Simulation summary

According to HSE06@PBE, cadmium diarsenide (CdAs2) [I4122, #98] (under an applied pressure of 4.5 GPa) has a computed smallest direct gap of 1.425 eV. At the r²SCAN+rVV10 level, Hf2CuNi [Amm2] shows a volume of 16.3 Å³ per atom. According to r²SCAN0, Ba2LuPO6 [Fm-3m, #225] (lattice parameters set to Ba2LuSbO6 values) has a computed band gap of 5.62 eV. At the PBEsol level, PbGe3Si2N8 [R3m, #160] shows a static dielectric constant of 18.0. At the HSE06+BSE level, KNaTa2O6 [Fm-3m, #225] shows a binding energy of the lowest direct exciton of 0.474 eV and a refractive index at 589 nm with excitons of 2.323. According to r2SCAN, Cs2AsNO6 [Pmm2, #25] has a highest zone-centre vibration of the computed cell of 1383 cm⁻¹. At the PET-OMat-S (machine-learned potential) level, Co2MnSb [Fm-3m, #225] (lattice parameters set to Co2MnGa values) (remark: without LO-TO splitting) shows a highest zone-center phonon frequency of 306 cm⁻¹. According to PBEsol, Ge3S2BrCl [Cm, #8] has a volume of 24.0 Å³ per atom. According to r2SCAN, La3ZnIn2 [P4/mmm] (+1.5% biaxial strain in the (001) plane) has a density of states within about 0.2 eV of the Fermi level of 0.824 states/eV per atom, an energy relative to the unstrained cell of 2.378 meV/atom and a mean in-plane stress, positive in tension of 0.824 GPa. At the vdW-DF-C09 level, LiCd2Ti6C3 [Cm, #8] (remark: doubtful: it includes the strain energy of another functional's geometry) shows an energy of mixing from LiTi2C and CdTi2C in the R3m structure of -19.40 meV/atom. At the HSE06 level, Ca4SnP [P4/mmm, #123] shows a density of states within about 0.4 eV of the Fermi level of 0.329 states/eV per atom and a highest zone-centre vibration of the computed cell of 219.9 cm⁻¹. At the PBEsol level, Ca3Zn5S7Se [P3m1] shows a hole mass (harmonic mean over directions) of 0.447 m_e. According to HSE06, Ru2PtNi [Cmmm, #65] ((100) biaxial strain, ε_∥ = +2.4%, ε_⊥ = 0) has a density of states within about 0.2 eV of the Fermi level of 0.951 states/eV per atom, a mean Fermi velocity of 5.183 10⁵ m/s, an energy relative to the unstrained cell of 30.26 meV/atom and a mean in-plane stress, positive in tension of 14.16 GPa. At the r2SCAN level, Sr2AgZn [P4/mmm] (remark: doubtful) shows a mean Fermi velocity of 4.459 10⁵ m/s. At the rVV10 level, Bi7SbSe12 [Pm] shows a mean electron effective mass of 0.21 electron masses. According to r2SCAN, Mg2Hg3Se3Te2 [R3m, #160] (biaxially strained by +3% in the (0001) plane) has an energy relative to the unstrained cell of 12.91 meV/atom and a mean in-plane stress, positive in tension of 2.184 GPa.